{"formula": "tetragonal Sc4TiCd5", "sg": "P4/mmm", "case": "(110)-plane biaxial strain: +0.5%", "xc": "GGA-PBEsol", "magnetic moment per atom [μB/atom]": 0.07}
{"formula": "trigonal Ta3W2CN4", "sg": "P3m1", "xc": "r²SCAN", "theoretical density [g/cm³]": 15.32, "mean nearest-neighbour (NN) spacing [Å]": 2.196, "lattice parameter a [Å]": 2.924, "unit-cell edge length c [Å]": 14.32, "average W-site bond length (6 nearest neighbors) [Å]": 2.189}